Computed values

Compound  Space group  Case  Theory  Remark  Result
AuAsP<sub>2</sub>Se<sub>7</sub>  C2  free-standing 2D crystal, 2-layer slab  LDA  doubtful  conduction band minimum below the vacuum level 4.6 eV
In<sub>3</sub>GaAl<sub>2</sub>As<sub>6</sub> (indium gallium aluminum arsenide)  Pm  -  r2SCAN  -  In–neighbour distance averaged over the 4 closest atoms 2.611 Å; Ga–neighbour distance averaged over the 4 closest atoms 2.504 Å